a rearranged form of amorphous HfO2 with F, after adsorbing 3.3 HF per nm², 1.20 nm² cell / r²SCAN+rVV10 (remark: a rebuilt layer, which a real surface needn't reach; one patch of a glass that a learned potential made) / mean Bader charge before modification of surface O bonded to 1 H of the added atoms: -1.36 e / mean Bader charge of surface O bonded to 1 added H, after modification: -1.33 e / starting mean length of the surviving O–Hf back bonds at surface O to which 1 added H will be bonded: 2.184 Å / mean d(O–Hf) of intact back bonds, post-modification, surface O with 1 added H: 2.195 Å